| compound | system | functional | remark | net W growth per cycle (100 °C) [atoms/nm²] |
|---|---|---|---|---|
| thermal ALD of W on W(110) from WOF4, then SiH4 | doses: 10 Pa for 2 s then 100 Pa for 10 s, with 5 s purges | a mean-field microkinetic model on optB88-vdW//rev-vdW-DF2 (worse than guessing on published processes) | this model missed its lab check; some by-products' volatility is assumed; saturation is unsure, as dense layers rebuild the surface; no growth of W, with solid SiO2 favoured; that may be false, as this functional puts deposition too far uphill | 0.016 |